Si2CN4(100) covered by body-centered cubic W(100) by r2SCAN+rVV10 with HSE06 band edges (remark: this method failed a lab check: a barrier's change between two metals on one substrate) => n-type Schottky barrier 2.84 eV, p-type Schottky barrier 2.93 eV
BP(100) covered by PaAs(100) by r2SCAN+rVV10 with HSE06 band edges (remark: this method failed a lab check: a barrier's change between two metals on one substrate) => n-type Schottky barrier 1.18 eV, p-type Schottky barrier 0.772 eV
monolayer HfSe2 on Ti2CCl2 by r2SCAN+rVV10 with HSE06 band edges (remark: this method failed a lab check: a barrier's change between two contacts, against spectra) => n-type Schottky barrier 0.245 eV, p-type Schottky barrier 0.891 eV
Fm-3m Ca(100) on Fm-3m BaO(100) by r2SCAN+rVV10 with HSE06 band edges (remark: this method failed a lab check: a barrier's change between two metals on one substrate) => n-type Schottky barrier 0.0498 eV, p-type Schottky barrier 3.18 eV
monolayer phosphorene on Pt(111) by r2SCAN+rVV10 with HSE06 band edges (remark: the sheet didn't stay whole; this method failed a lab check: a barrier's change between two contacts, against spectra) => n-type Schottky barrier 0.388 eV, p-type Schottky barrier 1.13 eV
PtS(112) covered by NbAu2(10-10) by r2SCAN+rVV10 with HSE06 band edges (remark: this method failed a lab check: a barrier's change between two metals on one substrate) => n-type Schottky barrier 0.651 eV, p-type Schottky barrier 0.916 eV
Ga2AsP(001) contacted by Ni2Si by r2SCAN with HSE06 band edges (remark: this method failed a lab check: a barrier's change between two contacts on one III–V crystal; this method failed a lab check: a barrier's change between two nitrides or other such compounds on Si or Ge) => n-type Schottky barrier 1.15 eV, p-type Schottky barrier 0.653 eV
Fm-3m TiN(100) on I-42d CuGaS2(110) by r2SCAN+rVV10 with HSE06 band edges (remark: this method failed a lab check: a barrier's change between two metals on one substrate) => n-type Schottky barrier 1.10 eV, p-type Schottky barrier 1.09 eV
Pm-3m MgAg(110) on F-43m ZnS(110) by r2SCAN+rVV10 with HSE06 band edges (remark: this method failed a lab check: a barrier's change between two metals on one substrate) => n-type Schottky barrier 1.24 eV, p-type Schottky barrier 2.16 eV
Fm-3m Au(111) on Pnma TlAgTe(001) by r2SCAN+rVV10 with HSE06 band edges (remark: this method failed a lab check: a barrier's change between two metals on one substrate) => n-type Schottky barrier 0.374 eV, p-type Schottky barrier 0.505 eV
GaSb(111)B covered by Ta5N6(0001), fit 2 by r2SCAN+rVV10 with HSE06 band edges (remark: this method failed a lab check: a barrier's change between two metals on one substrate) => n-type Schottky barrier 0.347 eV, p-type Schottky barrier 0.267 eV
Tl2O(0001) covered by Au(111), fit 2 by r2SCAN+rVV10 with HSE06 band edges (remark: this method failed a lab check: a barrier's change between two metals on one substrate) => n-type Schottky barrier -0.0933 eV, p-type Schottky barrier 1.06 eV